DFT results

DFT-r2SCAN run on CoK₅SeO₂ (P4/mmm, #123), As incorporated on the Se sublattice (AsSe), 1 in 4 finished: net spin moment of the cell = 9 μB, largest spin moment on one atom = 1.907 μB
DFT-r2SCAN run on Cd2Hg2STe3 (Cm), (010) surface, 11.2 Å film finished: electron affinity = 4.45 eV
DFT-PBEsol run on YScCu intermetallic (P4/nmm, #129) finished: lowest optical phonon at the zone centre (negative if imaginary) = 82.55 cm⁻¹
DFT-r2SCAN run on BiCoAsO₅ (P1̄, #2), Sn incorporated on the Bi sublattice (SnBi), 1 in 4 finished: lattice constant a = 5.249 Å, lattice constant b = 6.858 Å, lattice constant c = 6.740 Å, mean distance from the doped site to its 5 nearest neighbours = 2.263 Å, change in volume per atom = -1.371 %
r²SCAN+SOC run on Hf2Nb2CN3 (P2/m), neutral B interstitial, 32-atom cell finished: density of states within about 0.4 eV of the Fermi level = 0.302 states/eV per atom
DFT-r2SCAN run on Ti2VIr2CoAl2 (P-4m2), Zn substituting for Al, 1 in 8 finished: substitution energy = 1.19 eV
DFT-r2SCAN run on cesium tantalum vanadium chloride (Cs₂TaVCl₁₂) (P2/m, #10) finished: volume = 32.1 Å³/atom
PET-OMat-S (machine-learned potential) run on barium titanium oxide (BaTiO₃) (Amm2, #38), Y incorporated on the Ba sublattice (YBa), 1 in 8 finished: substitution energy = -0.63 eV
DFT-r2SCAN run on RuPtNi2Al4 (P4/mmm), Au substituting for Ni (site 1 of 2), 1 in 8 finished: substitution energy = 1.21 eV
r²SCAN+rVV10 run on SO₃ (P2₁/c, #14) finished: theoretical widest gap near the Fermi level = 6.128 eV, theoretical gap between filled and empty levels = 6.128 eV
DFT (LDA) run on iron zirconium germanide (Fe₆ZrGe₄) (R3̄m, #166), (0001) slab, 13.1 Å film (remark: not the ground state) finished: density of states within about 0.2 eV of the Fermi level = 0.874 states/eV per atom, spin polarisation near the Fermi level = -15.71 %, largest spin moment on one atom = 2.664 μB
DFT (LDA) run on cadmium iodide (CdI₂) (P3̄m1, #164), 2D form, 1 layer finished: ionization energy = 6.41 eV
PET-OMat-S (machine-learned potential) run on ScGa3Al3N7 (Cm), S substituting for N (site 3 of 7), 1 in 21 finished: substitution energy = 1.18 eV
DFT-PBEsol run on Y₂GeCl₂, neutral vacant Y site (VY) in a sheet, 45-atom cell (remark: doubtful) finished: work function = 4.20 eV
DFT-HSE06 run on molybdenum cobalt silicide (MoCo₃Si₅) (I4̄m2, #119), neutral antisite Si on the Co sublattice (SiCo) (next to 8 Si), 36-atom cell, from the pure elements (remark: doubtful: it includes the strain energy of another functional's geometry) finished: formation energy = 2.13 eV
HSE03 run on TiIrCoAl intermetallic (P4mm, #99), (110) slab, 10.6 Å film finished: theoretical band gap = 0.00 eV
DFT-r2SCAN run on BaCsTeF (P4/nmm, #129) finished: volume = 34.5 Å³/atom
DFT-PBEsol run on Ba₅Rh₂Au intermetallic (Fmmm, #69), neutral interstitial Rh (Rhᵢ), 32-atom cell, from the pure elements finished: formation energy = 0.66 eV
DFT-PBEsol run on SnSi3C2Ge2 (P3m1), (11-20) surface, 5.4 Å film finished: density of states within about 0.2 eV of the Fermi level = 0.335 states/eV per atom
r²SCAN+rVV10 run on magnesium hafnium platinum antimonide (MgHfPt₂Sb₂) (Fdd2, #43), neutral vacant Hf site (VHf), 24-atom cell, from the pure elements finished: formation energy = 3.47 eV
DD-r²SCANH run on perovskite GaYO₃, Ba incorporated on the Y sublattice (BaY), 1 in 8 finished: theoretical widest gap near the Fermi level = 4.989 eV, theoretical gap between filled and empty levels = 0.957 eV, net spin moment of the cell = 1 μB, largest spin moment on one atom = 0.303 μB
OFR2 run on iridium silicide (Ir₃Si) (I4/mcm, #140), In incorporated on the Ir sublattice (InIr) (13-fold site), 1 in 24 finished: density of states within about 0.4 eV of the Fermi level = 0.557 states/eV per atom
DFT-HSE06 run on bismuth vanadium oxide (BiVO₄) (Pnna, #52) finished: theoretical widest gap near the Fermi level = 3.331 eV, theoretical gap between filled and empty levels = 3.331 eV
vdW-DF-cx run on SrAgCu2Sb2 (P-3m1), La substituting for Sr, 1 in 4 finished: density of states within about 0.4 eV of the Fermi level = 0.380 states/eV per atom
MACE-MPA-0 (machine-learned potential) run on Ni₇Li₄Cu intermetallic (Pm, #6) finished: bulk modulus = 91 GPa
r²SCAN+SOC run on YTi2Rh3 (P4/mmm), (110) surface, 8.7 Å film finished: work function = 3.81 eV
r²SCAN+D3(BJ)-ATM run on V2Ru (I4/mmm) finished: density of states within about 0.4 eV of the Fermi level = 0.744 states/eV per atom
PBEsol+DMFT run on cobalt germanide (Co₈Ge) (I4/mmm, #139), neutral vacant Co site (VCo) (next to 10 Co and 2 Ge), 27-atom cell finished: largest lasting moment of a d shell in the paramagnet = 1.010 μB, largest instantaneous moment of a d shell = 1.666 μB
PET-OMat-S (machine-learned potential) run on rubidium titanium fluoride (Rb₂TiF₅) (P4/mmm, #123), Sn incorporated on the Ti sublattice (SnTi), 1 in 4 finished: substitution energy = 3.39 eV
DFT-HSE06 run on strontium palladium germanide (Sr₂Pd₃Ge) (R3̄m, #166), neutral vacant Ge site (VGe), 24-atom cell finished: density of states within about 0.4 eV of the Fermi level = 0.300 states/eV per atom
DFT-PBEsol run on CoCu₅Pd₃ intermetallic (Imm2, #44) finished: net magnetic moment = 0.23 μB/atom
DFT-HSE06 run on In₅NP₂As₂ (Cm, #8), (010) slab, 4.1 Å film finished: ionization energy = 5.81 eV